Computed values

The reaction SiH3* + H* → SiH2* + H2(g) (elimination from an adsorbed fragment; the group's H leaves with the other site's H) at two bonded surface atoms (Si-SiH3 and Si-H) on otherwise H-covered Si(110) (1.25 nm² cell) was studied in RPBE//r2SCAN+rVV10 (remark: not checked against measurements), where its activation barrier equals 2.47 eV.
Within HSE06, an O vacancy near the SiO2/Si0.5Ge0.5(001) interface, Si0.5Ge0.5 coherently strained to Si (4.5 Å into the amorphous SiO2 from interface 2, at a site bonded to 2 Si) (remark: one site in one model; one charge is only metastable; not converged with the cell's size; this method missed its lab check; includes rebonding) is found to have a mass-weighted displacement ΔQ between the charge states (+2/0) of 19.2 amu^½ Å.